We ran GGA-PBEsol on a sheet of Mo2SSe3 and found that its lattice parameter a is 3.235 Å, its lattice constant b is 5.599 Å, its avg. NN distance rNN is 2.452 Å and its out-of-plane distance between the outermost atoms is 3.378 Å.
We ran HSE06@PBE on carbon dioxide (CO₂) (P2₁3) and found that its calculated smallest direct gap is 6.080 eV.